Simulation summary

According to HSE06 on r²SCAN geometries, an In atom (with a share of the trapped electrons; neighbours O at 2.13, 2.18, 2.19 and 2.32 Å; nearest metal In at 2.72 Å; 3.2 Å from the defect) at interstitial H (charge -1; as a hydroxyl; nearest metals Zn at 2.4 Å, Ga at 2.5 Å, Zn at 3.0 Å, In at 3.2 Å and Ga at 3.3 Å) in a-In–Ga–Zn–O with cation ratio In:Ga:Zn = 4:2:3 (remark: such values missed their lab check, which had only other elements; a learned potential made the glass; it may ionize in a larger cell; metals trap two of the electrons, and in HSE06 such forms are almost never as stable as charge +1; includes a lasting rearrangement of the glass) has a ¹¹⁵In NQCC (C_Q) of 369 MHz and an electric field gradient asymmetry parameter of 0.83.